Simulation summary

borophosphosilicate glass with three B and two P to 14 Si (modelled as Si28B6P4O75), reaction B-O + HF → B-F + H-O of one molecule with one B-O bond, at one 1.36 Å bond picked as typical, with the attacked B bonded to 3 O, and the leaving O to 1 B and 1 Si at an angle of 124° to the bond, at the transition state / r2SCAN+rVV10 (remark: the glass is a bond-switching model; the attacked bond doesn't fully break) / Bader atomic charge Q of the attacked boron centre: 2.43 e / leaving O Bader charge: -1.54 e / atoms-in-molecules (AIM) net charge of the molecule's fluorine: -0.77 e / AIM charge on the hydrogen atom being transferred: 0.68 e
a-SiBCN (8 at.% H, Si28B24N54C8H10 supercell), reaction B-C + H2 → B-H + H-C of one molecule with one B-C bond, at one 1.57 Å bond picked as typical, with the attacked B bonded to 2 N and 1 C, and the leaving C to 2 B and 2 Si at angles of 108°, 113° and 114° to the bond, before the molecule comes / r2SCAN+rVV10 (remark: the glass is a bond-switching model) / Bader atomic charge Q of the attacked boron centre: 2.14 e / leaving C Bader charge: -2.72 e
borosilicate glass with four B to 15 Si (modelled as Si30B8O72), reaction B-O + NH3 → B-NH2 + H-O of one molecule with one B-O bond, at one 1.36 Å bond picked as typical, with the attacked B bonded to 3 O, and the leaving O to 1 B and 1 Si at an angle of 145° to the bond, before the molecule comes / r2SCAN+rVV10 (remark: the glass is a bond-switching model) / Bader atomic charge Q of the attacked boron centre: 2.43 e / leaving O Bader charge: -1.63 e